DFT results

- monoclinic InGaAlN3 (space group Cm, #8): DFT (PBE) (remark: doubtful) hole mass (harmonic mean over directions) 0.400 m_e
- MgLaLuO4 (space group I4mm), at 9 GPa: DFT (r2SCAN) (remark: doubtful) hole mass (harmonic mean over directions) 2.355 m_e
- monoclinic ordered InTe0.5Se0.5 (space group Cm, #8), -1.2% biaxial strain parallel to (001): PBE+D3(BJ) (remark: doubtful) hole mass (harmonic mean over directions) 0.139 m_e
- Ba3SnTi2O9 (space group Amm2): DFT (r2SCAN) (remark: doubtful) hole mass (harmonic mean over directions) 1.222 m_e
- SnPb4SSe4 (space group C2/m): GLLB-SC (remark: doubtful) hole mass (harmonic mean over directions) 0.110 m_e
- In2Si2O7 (space group C2/m), +2% biaxial strain in the (001) plane: DFT (PBE) (remark: doubtful) hole mass (harmonic mean over directions) 4.059 m_e
- tetragonal barium titanate (space group I4/m, #87): DFT (r2SCAN) hole mass (harmonic mean over directions) 2.242 m_e
- monoclinic Sc5Y2N7 (space group C2/m, #12): r²SCAN+rVV10 hole mass (harmonic mean over directions) 0.355 m_e
- tetragonal CdSnO2 (space group P4/nmm, #129), at 1 gigapascals: r²SCAN+D3(BJ) hole mass (harmonic mean over directions) 0.615 m_e
- orthorhombic CdBeZn2Se2Te2 (space group Cmm2, #35): DFT (PBE) hole mass (harmonic mean over directions) 0.258 m_e
- rhombohedral ordered KTa0.5Nb0.5O3 (space group R3m, #160), -1.5% biaxial strain parallel to (0001): DFT (PBE) (remark: doubtful) hole mass (harmonic mean over directions) 1.468 m_e
- zirconium dibromide, 2D sheet: DFT (PBEsol) hole mass (harmonic mean over directions) 0.950 m_e
- trigonal ordered CdS0.5Se0.5 (space group P3m1, #156): DFT (PBE) hole mass (harmonic mean over directions) 0.281 m_e
- demicheleite-(Cl) (bismuth sulfochloride), +1% biaxial strain parallel to (001): r²SCAN+D3(BJ) hole mass (harmonic mean over directions) 0.824 m_e, energy relative to the unstrained cell 0.548 meV/atom, mean in-plane stress, positive in tension 0.376 GPa
- tetragonal La2PbS4 (space group I-42d, #122), -2.4% biaxial strain parallel to (110): SCAN hole mass (harmonic mean over directions) 0.780 m_e
- Sc3GaO6 (space group R3), at 5 GPa: DFT (PBEsol) hole mass (harmonic mean over directions) 1.233 m_e